Computed values

harmonic transition-state theory on RPBE//rev-vdW-DF2 gives the reaction Ti(C6H6)2* → Ti(C6H6)* + C6H6* on Si-terminated C54-TiSi2(111) precovered with 17.6 Si per nm² (periodic surface cell of 1.82 square nanometres) (remark: the layer is metastable; DFT didn't follow the whole path; the reactant is unbound in this method, so this means little) a log10 of the forward rate constant in s⁻¹ (200 °C) of 7.3, a log10 of the forward rate constant in s⁻¹ (300 °C) of 8.5 and a log10 of the forward rate constant in s⁻¹ (400 °C) of 9.3.
harmonic transition-state theory on r2SCAN+rVV10//rev-vdW-DF2 predicts that the bond scission of adsorbed CH2C(C)C(CH2)CH2 that gives CH2C(C)C(CH)CH2* and H* on ruthenium (10-15) (remark: the same calculation in rev-vdW-DF2 missed its lab check on barriers) has a log10 of the forward rate constant in s⁻¹ (200 °C) of 5.8, a log10 of the forward rate constant in s⁻¹ (300 °C) of 7.1, a log10 of the forward rate constant in s⁻¹ (400 °C) of 8.0 and a log10 of the backward rate constant in s⁻¹ (300 °C, per site at unit coverages) of 3.5.
harmonic transition-state theory on optB88-vdW//rev-vdW-DF2 gives the decomposition step of surface-bound cyclic C(O)CH2CH2CHCHCH2CH2CH to cyclic C(O)CH2CHCHCHCH2CH2CH plus adsorbed H on Cu(111) (remark: the same calculation in rev-vdW-DF2 missed its lab check on barriers) a log10 of the forward rate constant in s⁻¹ (200 °C) of 1.4, a log10 of the forward rate constant in s⁻¹ (300 °C) of 3.3, a log10 of the forward rate constant in s⁻¹ (400 °C) of 4.7 and a log10 of the backward rate constant in s⁻¹ (300 °C, per site at unit coverages) of 7.0.
harmonic transition-state theory on RPBE//rev-vdW-DF2 gives the reaction ZrBr3* → ZrBr2* + Br* on Si-terminated ZrSi2(021) (axes c < a < b) a log10 of the forward rate constant in s⁻¹ (200 °C) of 5.6, a log10 of the forward rate constant in s⁻¹ (300 °C) of 6.9, a log10 of the forward rate constant in s⁻¹ (400 °C) of 7.7 and a log10 of the backward rate constant in s⁻¹ (300 °C, per site at unit coverages) of 4.6.
harmonic transition-state theory on RPBE//rev-vdW-DF2 gives the elementary step SiHCl3* → SiCl3* + H* on Si-terminated MoSi2(10-11) (hexagonal phase) (remark: DFT didn't follow the whole path; the reactant is unbound in this method, so this means little) a log10 of the forward rate constant in s⁻¹ (200 °C) of 5.7, a log10 of the forward rate constant in s⁻¹ (300 °C) of 6.8 and a log10 of the forward rate constant in s⁻¹ (400 °C) of 7.6.
harmonic transition-state theory on RPBE//rev-vdW-DF2 gives the reaction HI* → H* + I* on Al-terminated θ-CuAl2(001) precovered with 13.7 O per nm² (periodic surface cell of 1.46 square nanometres) (remark: the surface itself rearranges; the layer rearranges into a lower form than its reference; an adsorbed state may be short-lived; the layer has a lower arrangement that the search missed; the barrier may be far too high, as the path may not begin at the reactant's lowest pose; the saddle has no imaginary mode on a rigid slab; counts from the reactant's rearranged layer; the top may be too high, as its layer is in a higher form than the reactant's; may include a further rebuilding of the surface; the saddle is mainly another motion than the bond's breaking; the reactant is unbound in this method, so this means little) a log10 of the forward rate constant in s⁻¹ (200 °C) of -0.2, a log10 of the forward rate constant in s⁻¹ (300 °C) of 2.0 and a log10 of the forward rate constant in s⁻¹ (400 °C) of 3.5.
harmonic transition-state theory on r2SCAN+rVV10//rev-vdW-DF2 gives the reaction Mo(CH2CHCH2)Cp(CO)* → Mo(CH2CHCH2)(Cp)* + CO* on Mo(111) (remark: the same calculation in rev-vdW-DF2 missed its lab check on barriers) a log10 of the forward rate constant in s⁻¹ (200 °C) of 12.8, a log10 of the forward rate constant in s⁻¹ (300 °C) of 12.8 and a log10 of the forward rate constant in s⁻¹ (400 °C) of 12.8.
harmonic transition-state theory on RPBE//rev-vdW-DF2 gives the reaction CH2NCH* → CH2N* + CH* on Ru/Si-terminated CsCl-type RuSi(110) a log10 of the forward rate constant in s⁻¹ (200 °C) of -0.5, a log10 of the forward rate constant in s⁻¹ (300 °C) of 1.7, a log10 of the forward rate constant in s⁻¹ (400 °C) of 3.4 and a log10 of the backward rate constant in s⁻¹ (300 °C, per site at unit coverages) of 0.5.
harmonic transition-state theory on rev-vdW-DF2 predicts that NbCl4_ads → NbCl3_ads + Cl_ads on silicon-terminated NbSi2(10-12) (remark: this method missed its lab check on barriers; the saddle is mainly another motion than the bond's breaking) has a log10 of the forward rate constant in s⁻¹ (200 °C) of 11.5, a log10 of the forward rate constant in s⁻¹ (300 °C) of 11.7 and a log10 of the forward rate constant in s⁻¹ (400 °C) of 11.9.
harmonic transition-state theory on r2SCAN+rVV10//rev-vdW-DF2 predicts that the reaction CF3C(O)2CHC(CF3)O* → hfac* + O* on Ir(111) (hfac: hexafluoroacetylacetonate) (remark: the same calculation in rev-vdW-DF2 missed its lab check on barriers) has a log10 of the forward rate constant in s⁻¹ (200 °C) of 5.6, a log10 of the forward rate constant in s⁻¹ (300 °C) of 6.9, a log10 of the forward rate constant in s⁻¹ (400 °C) of 7.8 and a log10 of the backward rate constant in s⁻¹ (300 °C, per site at unit coverages) of 4.1.
harmonic transition-state theory on r2SCAN+rVV10//rev-vdW-DF2 gives SiBr2I_ads → SiBr2_ads + I_ads on silicon-terminated Mo3Si(110) (remark: the same calculation in rev-vdW-DF2 missed its lab check on barriers) a log10 of the forward rate constant in s⁻¹ (200 °C) of 11.3, a log10 of the forward rate constant in s⁻¹ (300 °C) of 11.5, a log10 of the forward rate constant in s⁻¹ (400 °C) of 11.7 and a log10 of the backward rate constant in s⁻¹ (300 °C, per site at unit coverages) of 11.2.
harmonic transition-state theory on optB88-vdW//rev-vdW-DF2 predicts that the reaction SiH2N(C(CH3)(NCH(CH3)2))(CH(CH3)2)* → SiHN(C(CH3)(NCH(CH3)2))(CH(CH3)2)* + H* on Co/Si-terminated CoSi2(110) (remark: the same calculation in rev-vdW-DF2 missed its lab check on barriers) has a log10 of the forward rate constant in s⁻¹ (200 °C) of 11.2, a log10 of the forward rate constant in s⁻¹ (300 °C) of 11.7, a log10 of the forward rate constant in s⁻¹ (400 °C) of 12.0 and a log10 of the backward rate constant in s⁻¹ (300 °C, per site at unit coverages) of 11.2.
harmonic transition-state theory on r2SCAN+rVV10//rev-vdW-DF2 predicts that the bond scission of adsorbed CH3CH that gives CH2CH* and H* on tungsten (110) (remark: the same calculation in rev-vdW-DF2 missed its lab check on barriers) has a log10 of the forward rate constant in s⁻¹ (200 °C) of 12.0, a log10 of the forward rate constant in s⁻¹ (300 °C) of 12.2, a log10 of the forward rate constant in s⁻¹ (400 °C) of 12.3 and a log10 of the backward rate constant in s⁻¹ (300 °C, per site at unit coverages) of 2.9.
harmonic transition-state theory on r2SCAN+rVV10//rev-vdW-DF2 predicts that the dissociation of adsorbed CH3CHCH into adsorbed CH2CHCH and H on the Ni/Si-terminated NiSi(111) surface (remark: the same calculation in rev-vdW-DF2 missed its lab check on barriers) has a log10 of the forward rate constant in s⁻¹ (200 °C) of -1.9, a log10 of the forward rate constant in s⁻¹ (300 °C) of 0.6, a log10 of the forward rate constant in s⁻¹ (400 °C) of 2.4 and a log10 of the backward rate constant in s⁻¹ (300 °C, per site at unit coverages) of -0.1.
harmonic transition-state theory on r2SCAN+rVV10//rev-vdW-DF2 gives Rh(acac)3* → Rh(acac)2* + acac* on Rh(111) (acac: acetylacetonate) (remark: the same calculation in rev-vdW-DF2 missed its lab check on barriers; the energy of spin polarization is rev-vdW-DF2's; only an estimate, as no saddle converged; the slab's lower magnetic state isn't used) a log10 of the forward rate constant in s⁻¹ (200 °C) of 3.7, a log10 of the forward rate constant in s⁻¹ (300 °C) of 5.4, a log10 of the forward rate constant in s⁻¹ (400 °C) of 6.6, a log10 of the backward rate constant in s⁻¹ (300 °C, per site at unit coverages) of -8.0 and a log10 of the reaction probability per collision from the gas (300 °C) of 0.0.
harmonic transition-state theory on optB88-vdW//rev-vdW-DF2 gives the reaction Mo(N(CH3)2)3N* → Mo(N(CH3)2)2N* + N(CH3)2* on Mo/N-terminated β-Mo2N(001) (remark: the same calculation in rev-vdW-DF2 missed its lab check on barriers) a log10 of the forward rate constant in s⁻¹ (200 °C) of 6.5, a log10 of the forward rate constant in s⁻¹ (300 °C) of 7.7, a log10 of the forward rate constant in s⁻¹ (400 °C) of 8.5 and a log10 of the backward rate constant in s⁻¹ (300 °C, per site at unit coverages) of 6.6.
harmonic transition-state theory on optB88-vdW//rev-vdW-DF2 predicts that NH2_ads → NH_ads + H_ads on aluminum-terminated Al3Ta(110) (remark: the same calculation in rev-vdW-DF2 missed its lab check on barriers) has a log10 of the forward rate constant in s⁻¹ (200 °C) of -0.6, a log10 of the forward rate constant in s⁻¹ (300 °C) of 1.8, a log10 of the forward rate constant in s⁻¹ (400 °C) of 3.5 and a log10 of the backward rate constant in s⁻¹ (300 °C, per site at unit coverages) of 3.2.
harmonic transition-state theory on r2SCAN+rVV10//rev-vdW-DF2 gives AlF* → Al* + F* on Al-terminated Al3Ti(110) (remark: the same calculation in rev-vdW-DF2 missed its lab check on barriers) a log10 of the forward rate constant in s⁻¹ (200 °C) of 3.3, a log10 of the forward rate constant in s⁻¹ (300 °C) of 4.9, a log10 of the forward rate constant in s⁻¹ (400 °C) of 6.0, a log10 of the backward rate constant in s⁻¹ (300 °C, per site at unit coverages) of 8.5 and a log10 of the reaction probability per collision from the gas (300 °C) of 0.0.
harmonic transition-state theory on RPBE//rev-vdW-DF2 predicts that AlF3(ads) → AlF2(ads) + F(ads) on Al-terminated γ-TiAl(110) has a log10 of the forward rate constant in s⁻¹ (200 °C) of 6.0, a log10 of the forward rate constant in s⁻¹ (300 °C) of 7.3, a log10 of the forward rate constant in s⁻¹ (400 °C) of 8.2, a log10 of the backward rate constant in s⁻¹ (300 °C, per site at unit coverages) of 11.4 and a log10 of the reaction probability per collision from the gas (300 °C) of 0.0.
harmonic transition-state theory on r2SCAN+rVV10//rev-vdW-DF2 gives the reaction CH3CNHCH2(a) → CH3CNCH2(a) + H(a) on δ-Ni2Si(100), Ni termination, b < a < c axis convention (remark: the same calculation in rev-vdW-DF2 missed its lab check on barriers) a log10 of the forward rate constant in s⁻¹ (200 °C) of 0.9, a log10 of the forward rate constant in s⁻¹ (300 °C) of 3.0, a log10 of the forward rate constant in s⁻¹ (400 °C) of 4.5 and a log10 of the backward rate constant in s⁻¹ (300 °C, per site at unit coverages) of 3.1.
harmonic transition-state theory on rev-vdW-DF2 predicts that Al(N(CH3)2)2* + RhCl(CO)2* → Al(N(CH3)2)2Cl* + Rh(CO)2* on the Al/Rh-terminated RhAl(110) surface (remark: this method missed its lab check on barriers) has a log10 of the forward rate constant in s⁻¹ (200 °C, per site at unit coverages) of 12.7, a log10 of the forward rate constant in s⁻¹ (300 °C, per site at unit coverages) of 12.8, a log10 of the forward rate constant in s⁻¹ (400 °C, per site at unit coverages) of 12.9 and a log10 of the backward rate constant in s⁻¹ (300 °C, per site at unit coverages) of 5.2.
harmonic transition-state theory on r2SCAN+rVV10//rev-vdW-DF2 gives the bond scission of adsorbed CNH2 that gives CNH* and H* on nickel (111) (remark: the same calculation in rev-vdW-DF2 missed its lab check on barriers) a log10 of the forward rate constant in s⁻¹ (200 °C) of 0.1, a log10 of the forward rate constant in s⁻¹ (300 °C) of 2.2, a log10 of the forward rate constant in s⁻¹ (400 °C) of 3.7 and a log10 of the backward rate constant in s⁻¹ (300 °C, per site at unit coverages) of 1.6.
harmonic transition-state theory on optB88-vdW//rev-vdW-DF2 gives CH3NH2(ads) → CH2NH2(ads) + H(ads) on HfSi(210) (Si termination, b < c < a setting) (remark: the same calculation in rev-vdW-DF2 missed its lab check on barriers) a log10 of the forward rate constant in s⁻¹ (200 °C) of -0.5, a log10 of the forward rate constant in s⁻¹ (300 °C) of 1.7, a log10 of the forward rate constant in s⁻¹ (400 °C) of 3.3, a log10 of the backward rate constant in s⁻¹ (300 °C, per site at unit coverages) of 8.0 and a log10 of the reaction probability per collision from the gas (300 °C) of -2.0.
harmonic transition-state theory on RPBE//rev-vdW-DF2 gives the reaction Al(EtCp)Cl2* → Al(EtCp)Cl* + Cl* on Al-terminated RuAl(100) (remark: the saddle has no imaginary mode on a rigid slab) a log10 of the forward rate constant in s⁻¹ (200 °C) of 10.8, a log10 of the forward rate constant in s⁻¹ (300 °C) of 11.3, a log10 of the forward rate constant in s⁻¹ (400 °C) of 11.7, a log10 of the backward rate constant in s⁻¹ (300 °C, per site at unit coverages) of 10.5 and a log10 of the reaction probability per collision from the gas (300 °C) of -0.1.
harmonic transition-state theory on r2SCAN+rVV10//rev-vdW-DF2 gives the reaction Ni(EtCp)* → Ni* + (EtCp)* on Al/Ni-terminated NiAl(110) (remark: the same calculation in rev-vdW-DF2 missed its lab check on barriers) a log10 of the forward rate constant in s⁻¹ (200 °C) of -7.2, a log10 of the forward rate constant in s⁻¹ (300 °C) of -3.7, a log10 of the forward rate constant in s⁻¹ (400 °C) of -1.2 and a log10 of the backward rate constant in s⁻¹ (300 °C, per site at unit coverages) of 9.7.
harmonic transition-state theory on r2SCAN+rVV10//rev-vdW-DF2 gives the surface reaction cyclo[CH(SiI3)CHCHCHCH](ads) → Cp(ads) + SiI3(ads) on Si-terminated TiSi(210) (b < c < a setting) (remark: the same calculation in rev-vdW-DF2 missed its lab check on barriers; close to its periodic image, so may depend on the cell's size) a log10 of the forward rate constant in s⁻¹ (200 °C) of 5.4, a log10 of the forward rate constant in s⁻¹ (300 °C) of 6.6, a log10 of the forward rate constant in s⁻¹ (400 °C) of 7.4 and a log10 of the reaction probability per collision from the gas (300 °C) of 0.0.
harmonic transition-state theory on optB88-vdW//rev-vdW-DF2 predicts that the formation of TaNF2* and HF* from TaNF3* and H* on the nitrogen-terminated (10-11) facet of ε-TaN (remark: the same calculation in rev-vdW-DF2 missed its lab check on barriers; freeing the products takes more than this barrier; probably too high; only an estimate, as no saddle converged; a reactant or product has no intact minimum) has a log10 of the forward rate constant in s⁻¹ (200 °C, per site at unit coverages) of -12.9, a log10 of the forward rate constant in s⁻¹ (300 °C, per site at unit coverages) of -8.1 and a log10 of the forward rate constant in s⁻¹ (400 °C, per site at unit coverages) of -4.8.
harmonic transition-state theory on rev-vdW-DF2 gives the reaction SiClF* → SiF* + Cl* on Si-terminated IrSi(011) (axes b < a < c) (remark: this method missed its lab check on barriers) a log10 of the forward rate constant in s⁻¹ (200 °C) of 8.3, a log10 of the forward rate constant in s⁻¹ (300 °C) of 9.1, a log10 of the forward rate constant in s⁻¹ (400 °C) of 9.7 and a log10 of the backward rate constant in s⁻¹ (300 °C, per site at unit coverages) of 9.2.
harmonic transition-state theory on r2SCAN+rVV10//rev-vdW-DF2 gives the reaction N2* → 2 N* on Si-terminated MnP-type RhSi(011) (axes b < a < c) (remark: the same calculation in rev-vdW-DF2 missed its lab check on barriers; a much lower path may exist) a log10 of the forward rate constant in s⁻¹ (200 °C) of -24.2, a log10 of the forward rate constant in s⁻¹ (300 °C) of -18.4, a log10 of the forward rate constant in s⁻¹ (400 °C) of -14.3, a log10 of the backward rate constant in s⁻¹ (300 °C, per site at unit coverages) of -1.2 and a log10 of the reaction probability per collision from the gas (300 °C) of -30.5.
harmonic transition-state theory on RPBE//rev-vdW-DF2 predicts that the reaction CH2C(O)CHC(C)O* → CH2C(O)CHCO* + C* on Co(0001) has a log10 of the forward rate constant in s⁻¹ (200 °C) of 4.3, a log10 of the forward rate constant in s⁻¹ (300 °C) of 6.0, a log10 of the forward rate constant in s⁻¹ (400 °C) of 7.2 and a log10 of the backward rate constant in s⁻¹ (300 °C, per site at unit coverages) of 7.3.
harmonic transition-state theory on optB88-vdW//rev-vdW-DF2 gives dissociation of adsorbed SiF3I into SiF3* and I* on Si-terminated t-WSi2(112) (tetragonal) (remark: the same calculation in rev-vdW-DF2 missed its lab check on barriers) a log10 of the forward rate constant in s⁻¹ (200 °C) of 9.6, a log10 of the forward rate constant in s⁻¹ (300 °C) of 10.1, a log10 of the forward rate constant in s⁻¹ (400 °C) of 10.4, a log10 of the backward rate constant in s⁻¹ (300 °C, per site at unit coverages) of -2.8 and a log10 of the reaction probability per collision from the gas (300 °C) of -2.5.
harmonic transition-state theory on r2SCAN+rVV10//rev-vdW-DF2 gives the surface reaction Hf(NH2)Cl3* + H* ⟶ Hf(NH2)Cl2* + HCl* on the Hf/N-terminated HfN(100) slab (remark: the same calculation in rev-vdW-DF2 missed its lab check on barriers; the program warned about an electronic state; freeing the products takes more than this barrier; a much lower path may exist; probably too high; only an estimate, as no saddle converged; a reactant or product has no intact minimum) a log10 of the forward rate constant in s⁻¹ (200 °C, per site at unit coverages) of -20.8, a log10 of the forward rate constant in s⁻¹ (300 °C, per site at unit coverages) of -14.6 and a log10 of the forward rate constant in s⁻¹ (400 °C, per site at unit coverages) of -10.2.